Calculated properties

Calculations on a (0001)-oriented surface of alpha-Zr in #194 (12.9 Å thick film) with EAM (force field) yield a specific surface energy of 1.5 J/m^2. Measurements on Zr (α (hcp), P63/mmc) find a mean surface energy of 1.9 J/m².

With DFT (PBE), we obtain for the (11-20) surface of GaAlN2 in P3m1 (6.3 Å film) a mean nearest-neighbour (NN) spacing of 1.853 Å, a vertical distance between the film's topmost and bottommost nuclei of 4.864 Å and a separation of the closest pair of atoms of 1.803 Å.

With DFT (PBE), we obtain for a (110)-oriented surface of BaSrSi<sub>4</sub> in #20 (6.7 Å thick film) a work function Φ of 3.3 eV.

Calculations on the (11-20) surface of In2CTe in R3m (7.9 Å film) with PET-OMat-S (machine-learned potential) yield a specific surface energy of 0.4 J/m^2.

Calculations on a neutral oxygen-site vacancy (next to 1 Si and 2 Sn) in Sn<sub>2</sub>SiGeO<sub>8</sub> in #71 (24-atom cell, μ<sub>i</sub> = μ<sub>i</sub>(pure element)) with revTPSS yield a defect formation enthalpy ΔH<sub>f</sub> of 3.9 eV.

Calculations on Tl4InGa3Se8 in P-42m with DFT (PBEsol) yield a formation enthalpy of -0.5 eV per atom.

With DFT-LDA, we obtain for a sheet of 2H-TaS2 in P63/mmc (3 layers) a cleaving energy of 0.2 J/m^2.

Calculations on SiGe in #44 with PET-OMat-S (machine-learned potential) yield a cell volume per atom of 22 Å³ per atom.

With optB88-vdW, we obtain for a (100)-oriented surface of SnSb in #119 (15.1 Å thick film) a specific surface energy of 0.5 J/m^2.

With MACE-MPA-0 (machine-learned potential), we obtain for a magnesium-for-gallium substitution in Cd<sub>2</sub>GaTaP<sub>4</sub> in #25 (site fraction 1/4) a substitutional energy of 0.3 eV.

Calculations on a (11-20)-oriented surface of CdInAlO<sub>4</sub> in #160 (5.0 Å thick film) with DFT (PBEsol) yield an electron affinity of 4.7 eV.

Calculations on the (10-10) surface of Cu2InAlO4 in P-3m1 (5.4 Å film) with r²SCAN+rVV10 yield an ionization potential of 5.0 eV.